DFT results

LAK predicts that Heusler ScNi2Sn (Fm-3m) (r2SCAN structure) has a ρ₀λ figure of merit in the constant-mean-free-path approximation of 13.5 ×10⁻¹⁶ Ω m². r2SCAN gives interstitial H (H_i) diffusion in molybdenum carbide Mo2C (Pbcn) (at the top of the highest barrier on the 3D diffusion pathway, 4 Mo and 3 C neighboring H) (remark: rough, from a coarse k-mesh) a defect relaxation volume of 2.9 Å³. r2SCAN+rVV10//rev-vdW-DF2 gives surface decomposition of (CH3)3CNH* to (CH3)3CN* + H* on the Si termination of TaSi2(10-12) (remark: the same calculation in rev-vdW-DF2 missed its lab check) an activation barrier relative to the adsorbed reactant of 1.32 eV. rev-vdW-DF2//r2SCAN+rVV10 predicts that the reaction Me* + H* → CH4 (ligand's removal by adsorbed hydrogen; following CH4 → Me* + H*) on bare Mo(110) surface (surface supercell of 1.12 nm²) (remark: not checked against measurements; a higher saddle may lie on the way) has a barrier height of 1.47 eV and a reverse activation barrier measured from the adsorbed final state of 0.65 eV. PBEsol gives the band of the antisymmetric Si-O stretch of O bonded to two Si (the lower in wavenumber of 2 such; 3 modes per cell) on α-cristobalite SiO2(101) with 2.4 OSiMe3 and 2.4 OH per nm² (1.6 nm² cell) (remark: such values missed their lab check in r2SCAN+rVV10; one of several forms of this termination) an intensity-weighted band centre (harmonic) of 1053 cm^-1. optB88-vdW//r2SCAN+rVV10 gives a full inhibitor layer of butyl(dimethylamino)dimethylsilane (bound by SiMe2(nBu)(NMe2) + H* → SiC6H15* + C2H7N) on amorphous HfO2 with 6.7 OH per nm² (1.19 nm² cell, 2.5 molecules per nm²) (remark: r2SCAN+rVV10 missed its lab check on layers' densities and losses; one patch of a glass that a learned potential made) a mean ΔE_rxn per molecule of -1.28 eV and an energy change on re-adsorption of the most loosely bound inhibitor molecule of -1.13 eV. ωB97M-V//ωB97X-D3(BJ) gives F⁺ elimination from WSF2⁺ in vacuum to yield WSF (remark: not checked against measurements) a dissociation energy at 0 K of 14.71 eV. transition-state theory on r2SCAN+rVV10 predicts that the reaction Hf(NMe2)4 → Hf(NMe2)3* + NMe2* (Hf(NMe2)4 = tetrakis(dimethylamido)hafnium) at a full inhibitor layer of methoxytrimethylsilane (bound by SiMe3(OMe) → SiC4H11O* + ½ H2; 2.7 per nm²) on bare W(110) surface (lateral cell area 1.48 nm², under 10 Pa of gas) (remark: not checked against measurements; the inhibitors move aside, over an unknown barrier; the product can fall back, so it assumes a further step that takes 1 s; with estimated vibrations) has a log10(net TOF / s⁻¹) at 150 °C, without competing reactions of -24.0, a log10(net TOF / s⁻¹) at 250 °C, without competing reactions of -21.0 and a log10(net TOF / s⁻¹) at 350 °C, without competing reactions of -20.4. ωB97M-V//ωB97X-D3(BJ) gives gaseous Cu(acac)(PH3) (name: (acetylacetonato)(phosphine)copper) a Cu 3d character of the vertically ionized orbital of 47 %, an O 2p character of the vertically ionized orbital of 39 %, a C 2p character of the vertically ionized orbital of 7 % and a root-mean-square radius of the orbital emptied on vertical ionisation of 1.8 Å. DD-RSH-CAM predicts that vanadium at the La position in hexagonal La2O3 (P-3m1) has a distance between V and its nearest neighbor O in the +2 charge state of 1.68 Å, a Δr(V) from the lattice site, q = +2 of 0.81 Å, a distance between V and its nearest neighbor O in the +1 charge state of 1.73 Å, a Δr(V) from the lattice site, q = +1 of 0.76 Å, a distance between V and its nearest neighbor O in the 0 charge state of 1.89 Å and a Δr(V) from the lattice site, q = 0 of 0.71 Å. transition-state theory on RPBE//r2SCAN+rVV10 gives the etch step (*Ge)2(*SiH)GeF + HF(g) → (*Ge)2GeF2 + *SiH2 (HF breaking the Ge-Si dimer bond) on Si0.5Ge0.5(100)-2×1 capped with one H per dimer atom (cell area 1.22 nm²) (remark: r2SCAN+rVV10 missed its lab check on barriers; one random arrangement of the alloy) a log10(rate/s⁻¹) per free site, from the gas at 1 Torr and 25 °C of -18.8, a log10(rate/s⁻¹) per free site, from the gas at 1 Torr and 250 °C of -9.3, a log10(rate/s⁻¹) per free site, from the gas at 1 Torr and 600 °C of -4.2 and a log10 of the rate constant (s⁻¹) from the adsorbed state at 25 °C of -11.3. r2SCAN gives an O atom (bonded to 2 In, 1 Ga and 1 Zn; 3.90 Å from the defect) at an O vacancy holding two H (charge 0; as two H on metals; the missing O was bonded to 3 In; nearest metals In at 1.9 Å, In at 2.2 Å, In at 2.3 Å, Zn at 2.9 Å and Zn at 3.2 Å) in amorphous mixed oxide of indium, gallium and zinc in the atomic proportions 4:2:3 (remark: such values missed their lab check; a learned potential made the glass) a nuclear quadrupole coupling constant C_Q of ¹⁷O of -3.04 MHz and an asymmetry η_Q of the quadrupole coupling tensor of 0.42. r2SCAN gives an In atom (with a share of the trapped electrons; neighbours O at 2.06, 2.15 and 2.49 Å; nearest metal Zn at 2.56 Å; 1.89 Å from the defect) at an O vacancy holding one H (charge -1; as H on metal; the missing O was bonded to 1 In and 2 Zn; nearest metals Zn at 1.2 Å, In at 1.9 Å, Zn at 2.1 Å, Ga at 3.1 Å and Zn at 3.7 Å) in InGaZnO4 (amorphous, low density, 5.53 g/cm³) (remark: not checked against measurements; a learned potential made the glass; metals trap two of the electrons, and in HSE06 such forms are almost never as stable as charge +1; includes a lasting rearrangement of the glass; without the cell's charged background, about 0.2 eV higher per unit of positive charge; with the core hole its sign may differ) an In 1s binding energy shift without final-state effects, relative to the In average in the defect-free film of 0.10 eV and an In 1s binding energy shift in the initial-state approximation, relative to the same atom without the defect of 0.31 eV. rev-vdW-DF2 gives PF3* → PF2* + F* on Co/Si-terminated CoSi(100) a F-P separation at the saddle point for the dissociating bond of 2.08 Å, an abs(ν_imag) at the TS, rigid slab of 174 cm^-1, a net Bader charge of the adsorbate at the transition state of -0.52 e and a ΔE_ZPE‡ for the forward reaction of -0.04 eV. r2SCAN gives diffusion of the Al self-interstitial along the Σ5 (310)[001] symmetric tilt grain boundary in CsCl-type NiAl (remark: not checked against measurements; a path might leave an antisite behind; may depend on the cell's width; the defect's lowest form includes an antisite, and might come apart) a minimum migration barrier over directions, relative to the bulk value of 0.82 eV and a migration barrier in the easiest direction minus the bulk's, plus the segregation energy of -3.71 eV. LC-ωPBE-D3(BJ)/SMD//B3LYP-D4 gives Si–O bond cleavage in Si(OSiH3)(OH)F-OSiH3 (a cluster model of SiO2) by F⁻ in aqueous solution (microsolvated by 3 extra waters, 1 mol/L etchant, associative route) (remark: this method missed its lab check; the change with temperature is unreliable) a base-10 logarithm of the per-bond Eyring rate in s⁻¹ at 80 °C and an etchant concentration of 1 mol L⁻¹ of -0.8. r2SCAN + spin-orbit coupling + Boltzmann transport gives CrB-type TaB (remark: the same calculation in r2SCAN missed its lab check) a phonon-limited electrical resistivity along a at 673 K of 38.2 μΩ cm, a phonon-limited electrical resistivity along b at 673 K of 26.0 μΩ cm, a c-axis phonon-limited resistivity at 673 K of 26.2 μΩ cm and an average electrical resistivity over crystal directions at 673 K, phonon scattering only of 29.2 μΩ cm. r2SCAN-D4//ωB97X-D3(BJ) predicts that the gas-phase ion-pair formation e⁻ + Htriaz → triaz⁺ + H⁻ + e⁻ (parent molecule: 1,3-diisopropyltriazene, triaz: the neutral radical of the 1,3-diisopropyltriazenido ligand) (remark: not checked against measurements) has a thermodynamic threshold (T = 0 K) of 9.34 eV. ωB97M-V//r2SCAN+rVV10 gives the etch step (*Si)2(*SiH)Si(OH) + HCl(g) → (*Si)2SiCl(OH) + *SiH2 (HCl breaking the Si-Si dimer bond) on one-OH-one-H-per-dimer Si(100)-(2×1) with all OH on the same side of the row (cell area 1.18 nm²) (remark: not checked against measurements) a binding energy of the reactant on the surface before reaction (negative if bound) of -0.44 eV, a reaction energy relative to the separated reactants of -1.08 eV and an energy change of reaction from isolated reactants to product, best site found of -1.17 eV. harmonic transition-state theory on rev-vdW-DF2 gives the reaction Rh(C2H4)2(Cp)* → Rh(cyclo[CCHCHCHCH])(C2H4)2* + H* on Rh(111) precovered with 12.7 H per nm² (A = 1.57 nm²) (remark: this method missed its lab check on clean surfaces' barriers; may be too fast, as any rise to the separated fragments isn't counted) a lg(k_fwd/s⁻¹) at 200 °C of 9.3, a lg(k_fwd/s⁻¹) at 300 °C of 9.8 and a lg(k_fwd/s⁻¹) at 400 °C of 10.2. LAK on r2SCAN geometries predicts that an O atom (bonded to 3 In and 1 Zn; 2.61 Å from the defect) at an O vacancy holding one H (charge +1; as H on metal; the missing O was bonded to 2 In and 2 Zn; nearest metals Zn at 2.0 Å, In at 2.3 Å, Zn at 2.4 Å, In at 2.5 Å and Zn at 2.9 Å) in amorphous mixed oxide of indium, gallium and zinc in the atomic proportions 5:1:6 (remark: such values missed their lab check; a learned potential made the glass; the sign means little, as η is near 1) has a nuclear quadrupole coupling constant C_Q of ¹⁷O of -1.37 MHz. harmonic transition-state theory on rev-vdW-DF2 predicts that the reaction Al(hfac)Cl2* → AlCl2* + hfac* on Al-terminated θ-CuAl2(001) (hfac: hexafluoroacetylacetonate) (remark: this method missed its lab check on barriers; DFT didn't follow the whole path) has a lg(k_fwd/s⁻¹) at 200 °C of 3.6, a lg(k_fwd/s⁻¹) at 300 °C of 5.4, a lg(k_fwd/s⁻¹) at 400 °C of 6.6 and a log10 of the reaction probability per incident gas molecule at 300 °C of 0.0. rev-vdW-DF2 gives Ir(cyclo[CH2CHCHCHCHCH])(MeCp) adsorbed on Ir(111) a minimum Ir-Ir bond length between adsorbate and surface of 2.37 Å, a smallest bond length between C of the adsorbate and Ir of the surface of 2.12 Å, a maximum C-C bond length within the adsorbate of 1.53 Å and a d_max(Ir-C) within the adsorbate of 2.17 Å. r2SCAN with HSE06 band edges predicts that Mo on Be's site in wurtzite BeO (P63mc) (remark: not converged with the cell's size; less sure for a partly filled d or f shell; an unsure finite-size correction; a charge may not be stable; the host's gap may be too narrow) has a (4-/3-) defect level above the top of the valence band of 8.82 eV and a (4-/3-) defect level below the bottom of the conduction band of 0.75 eV.